Calculated properties

Crystal & Symmetry & Case & Functional & Remark & Result \\
\hline
wurtzite aluminium nitride & P6_3mc & Mg substituting for Al (Mg_Al), charge state -1, free-carrier scattering neglected, directionally averaged & HSE06 (partly with r²SCAN force constants) + T-matrix and Boltzmann transport & the same calculation in r2SCAN missed its lab check on dopants that give free carriers; the defect's scattering is probably a little low & defect density threshold for 10% suppression of κph at T = 300 K 4.2e+19 cm⁻³; defect density threshold for 50% suppression of κph at T = 300 K 6.6e+20 cm⁻³ \\
ZnInGaO4 & R3m & P on O's site, ordered model, (3 Ga + 1 Zn)-coordinated O site, charge +1, P relaxed off the site, no free-carrier scattering, averaged over directions & r²SCAN + T-matrix and Boltzmann transport & this method missed its lab check on dopants that give free carriers; the defect's scattering is probably a little low; the real, disordered material conducts heat much less well & defect density threshold for 10% suppression of κph at T = 300 K 2.8e+19 cm⁻³; defect density threshold for 50% suppression of κph at T = 300 K 5.5e+20 cm⁻³ \\
3C-carborundum & - & interstitial Zn atom (Zn_i), q = +2, without phonon-carrier scattering & r²SCAN + T-matrix and Boltzmann transport & this method missed its lab check on dopants that give free carriers; the defect's scattering is probably a little low; may not be converged in the phonon mesh & defect density threshold for 10% suppression of κph at T = 300 K 2.7e+18 cm⁻³; defect density threshold for 50% suppression of κph at T = 300 K 5.7e+19 cm⁻³ \\
zinc-blende GaAs & F-43m & interstitial Cu, charge +1, no free-carrier scattering & HSE06 (partly with r²SCAN force constants) + T-matrix and Boltzmann transport & the same calculation in r2SCAN missed its lab check on dopants that give free carriers; the defect's scattering is probably a little low; rough, as it relaxed to another structure than r2SCAN's; that move may be an artifact of one k-point & defect density threshold for 10% suppression of κph at T = 300 K 4.4e+18 cm⁻³; defect density threshold for 50% suppression of κph at T = 300 K 1.1e+20 cm⁻³ \\
β-gallium sesquioxide & C2/m & As substituting for O (As_O), As off-center from the threefold O site adjoining two tetrahedrally coordinated Ga, charge state -1, direction-averaged, excluding scattering by free carriers & r²SCAN + T-matrix and Boltzmann transport & this method missed its lab check on dopants that give free carriers; the defect's scattering is probably a little low & defect density threshold for 10% suppression of κph at T = 300 K 2.5e+19 cm⁻³; defect density threshold for 50% suppression of κph at T = 300 K 4.1e+20 cm⁻³ \\
diamond cubic elemental silicon & Fd-3m & interstitial Au atom (Au_i), q = +1, without phonon-carrier scattering & r²SCAN + T-matrix and Boltzmann transport & this method missed its lab check on dopants that give free carriers; rough, as an atom is too loosely held to be harmonic & defect density threshold for 10% suppression of κph at T = 300 K 1.4e+18 cm⁻³; defect density threshold for 50% suppression of κph at T = 300 K 2.8e+19 cm⁻³ \\
cubic diamond (carbon) & - & substitutional Y (Y_C), charge-neutral, 1 unpaired spin & HSE06 (partly with r²SCAN force constants) + T-matrix and Boltzmann transport & the same calculation in r2SCAN missed its lab check; leaves out scattering by the defect's spin or reorientation; from a small supercell, whose images affect the defect strongly; rough, as an atom is too loosely held to be harmonic & defect density threshold for 10% suppression of κph at T = 300 K 1e+18 cm⁻³; defect density threshold for 50% suppression of κph at T = 300 K 1.3e+19 cm⁻³ \\
zinc-blende InAs & F-43m & Sn on As's site, charge -1, no free-carrier scattering & r²SCAN + T-matrix and Boltzmann transport & this method missed its lab check on dopants that give free carriers; the defect's scattering is probably a little low; the host's gap nearly or wholly closes in this functional & defect density threshold for 10% suppression of κph at T = 300 K 1.6e+19 cm⁻³; defect density threshold for 50% suppression of κph at T = 300 K 4.2e+20 cm⁻³ \\
zinc blende GeSi & - & interstitial Cu atom (Cu_i), modeled as ordered, charge state q = +1, no phonon scattering by electrons or holes & r²SCAN + T-matrix and Boltzmann transport & this method missed its lab check on dopants that give free carriers; the real, disordered material conducts heat much less well; rough, as an atom is too loosely held to be harmonic & defect density threshold for 10% suppression of κph at T = 300 K 9.5e+17 cm⁻³; defect density threshold for 50% suppression of κph at T = 300 K 4.3e+19 cm⁻³ \\
rutile SnO2 & P42/mnm & Ge on Sn's site, neutral, averaged over directions & PBEsol (partly with r²SCAN force constants) + T-matrix and Boltzmann transport & the same calculation in r2SCAN missed its lab check & defect density threshold for 10% suppression of κph at T = 300 K 1.1e+20 cm⁻³ \\
bixbyite diindium trioxide & - & vacant O lattice site, neutral charge state & HSE06 (partly with r²SCAN force constants) + T-matrix and Boltzmann transport & the same calculation in r2SCAN missed its lab check; a lower structure may have been missed; this charge state may not be the stable one & defect density threshold for 10% suppression of κph at T = 300 K 2.3e+19 cm⁻³; defect density threshold for 50% suppression of κph at T = 300 K 6.2e+20 cm⁻³ \\
zinc blende indium monophosphide & - & Cd substituting for In (Cd_In), q = -1, without phonon-carrier scattering & HSE06 (partly with r²SCAN force constants) + T-matrix and Boltzmann transport & the same calculation in r2SCAN missed its lab check on dopants that give free carriers; the defect's scattering is probably a little low & defect density threshold for 10% suppression of κph at T = 300 K 2e+19 cm⁻³; defect density threshold for 50% suppression of κph at T = 300 K 3.5e+20 cm⁻³ \\
MgO & Fm-3m & Mn on Mg's site, charge +2, 3 unpaired electrons, no free-carrier scattering & PBEsol (partly with r²SCAN force constants) + T-matrix and Boltzmann transport & the same calculation in r2SCAN missed its lab check on dopants that give free carriers; the defect's scattering is probably a little low; leaves out scattering by the defect's spin or reorientation & defect density threshold for 10% suppression of κph at T = 300 K 4.4e+19 cm⁻³; defect density threshold for 50% suppression of κph at T = 300 K 7.8e+20 cm⁻³ \\
β-trisilicon tetranitride & P6_3/m & interstitial H atom (H_i), charge state -1, free-carrier scattering neglected, directionally averaged & r²SCAN + T-matrix and Boltzmann transport & this method missed its lab check on dopants that give free carriers; the defect's scattering is probably a little low; this method makes the pure crystal's conductivity far too high; a defect's relative effect may be much too large & defect density threshold for 10% suppression of κph at T = 300 K 2e+19 cm⁻³; defect density threshold for 50% suppression of κph at T = 300 K 3e+20 cm⁻³ \\
wurtzite ZnO & P63mc & Nb on Zn's site, charge +3, no free-carrier scattering, averaged over directions & PBEsol (partly with r²SCAN force constants) + T-matrix and Boltzmann transport & the same calculation in r2SCAN missed its lab check on dopants that give free carriers; the defect's scattering is probably a little low; the change in the bonds probably reaches beyond the atoms calculated & defect density threshold for 10% suppression of κph at T = 300 K 6.6e+18 cm⁻³; defect density threshold for 50% suppression of κph at T = 300 K 1.1e+20 cm⁻³ \\
cubic boron nitride & - & interstitial O atom (O_i), neutral charge state & PBEsol (partly with r²SCAN force constants) + T-matrix and Boltzmann transport & the same calculation in r2SCAN missed its lab check; from a small supercell, whose images affect the defect strongly & defect density threshold for 10% suppression of κph at T = 300 K 6.1e+18 cm⁻³; defect density threshold for 50% suppression of κph at T = 300 K 9.3e+19 cm⁻³ \\
diamond-cubic Ge & Fd-3m & Se on Ge's site, charge +1, 1 unpaired electron, no free-carrier scattering & r²SCAN + T-matrix and Boltzmann transport & this method missed its lab check on dopants that give free carriers; leaves out scattering by the defect's spin or reorientation; sensitive to a small gap between the defect's levels & defect density threshold for 10% suppression of κph at T = 300 K 1.1e+19 cm⁻³; defect density threshold for 50% suppression of κph at T = 300 K 1.8e+20 cm⁻³ \\
alpha-aluminum(III) oxide & R-3c & vacant O lattice site, charge state +2, free-carrier scattering neglected, directionally averaged & r²SCAN + T-matrix and Boltzmann transport & this method missed its lab check on dopants that give free carriers; the defect's scattering is probably a little low; a lower structure may have been missed; this charge state may not be the stable one & defect density threshold for 10% suppression of κph at T = 300 K 5e+19 cm⁻³; defect density threshold for 50% suppression of κph at T = 300 K 7.4e+20 cm⁻³ \\
wurtzite beryllium monoxide & - & F substituting for O (F_O), charge state +1, free-carrier scattering neglected, directionally averaged & PBEsol (partly with r²SCAN force constants) + T-matrix and Boltzmann transport & the same calculation in r2SCAN missed its lab check on dopants that give free carriers; the defect's scattering is probably a little low & defect density threshold for 10% suppression of κph at T = 300 K 1.9e+19 cm⁻³; defect density threshold for 50% suppression of κph at T = 300 K 2.5e+20 cm⁻³ \\
c-boron monoarsenide & - & interstitial Li atom (Li_i), q = +1, without phonon-carrier scattering & HSE06 (partly with r²SCAN force constants) + T-matrix and Boltzmann transport & the same calculation in r2SCAN missed its lab check on dopants that give free carriers & defect density threshold for 10% suppression of κph at T = 300 K 1.4e+18 cm⁻³; defect density threshold for 50% suppression of κph at T = 300 K 1.7e+19 cm⁻³ \\